Simulation summary

Calculations on WZn$_{2}$MgN$_{4}$ (I$\bar{4}$2m) with DFT (r2SCAN) (remark: signs depend on the cell's orientation) yield a Pockels coefficient (r63) of 2.52 pm/V and a Pockels coefficient (r41) of 2.03 pm/V. With DFT (r2SCAN), we obtain for KGe$_{3}$TaO$_{9}$ (P$\bar{6}$c2) (remark: signs depend on the cell's orientation) a Pockels coefficient (r22) of -0.44 pm/V.